{"formula": "single-layer SnTe with the SnS-type structure", "case": "uniaxial strain ε = -2% (zigzag), other in-plane axis fixed, optimized from a polar initial guess", "xc": "r2SCAN+rVV10", "remark": "not checked against measurements", "minimum Sn–Te distance for 5-fold coordinated Sn [Å]": 2.90, "longest Sn–Te bond length (5-fold coordinated Sn) [Å]": 3.34}